Cs₂Li₂SSe in P4mm
functional: DFT (r2SCAN)
remark: doubtful
conduction-band effective mass: 0.66 m0

Ag₂ZnSiS₂Te₂ in C2
functional: r2SCAN+SOC
conduction-band effective mass: 0.16 m0

Ti2Pt2GaSb in I-42d
functional: DFT (LDA)
remark: doubtful
conduction-band effective mass: 0.59 m0

BaReF₆ in R-3
functional: DFT (r2SCAN)
remark: doubtful
conduction-band effective mass: 3.84 m0

LuSbO4 in P2/c
functional: DFT-PBEsol
conduction-band effective mass: 0.37 m0

CaMgSe₂ in C2/m
functional: r2SCAN+D3(BJ)
conduction-band effective mass: 0.26 m0

Cs3AuSeS in R3c
functional: DFT-PBEsol
conduction-band effective mass: 0.45 m0

RbSnH in P21/m
functional: DFT-PBEsol
conduction-band effective mass: 0.14 m0

Na2ThCl6 in P-31m
functional: HSE06+D3(BJ)
conduction-band effective mass: 1.47 m0

AsN₂F₅ in Immm
functional: rVV10
conduction-band effective mass: 1.44 m0

CaTiSnO₅ in C2/c
functional: r2SCAN+D3(BJ)-ATM
conduction-band effective mass: 0.57 m0

CsRb2Au3P2 in R-3m
functional: DFT-PBEsol
remark: doubtful
conduction-band effective mass: 0.31 m0

NaLi₂AlF₆ in R-3
functional: hybrid DFT (HSE06)
conduction-band effective mass: 0.63 m0

B3PN2 in Cmcm
functional: GFN1-xTB (tight binding)
remark: doubtful: the cells may differ in a second way, such as a distortion that only some of them made, so their differences needn't come from the stated change
conduction-band effective mass: 0.56 m0

AlGaTe₅ in I-4
functional: DFT-PBEsol
conduction-band effective mass: 0.20 m0

Cs₂CaSe₂ in Ibam
functional: DFT (LDA)
conduction-band effective mass: 0.28 m0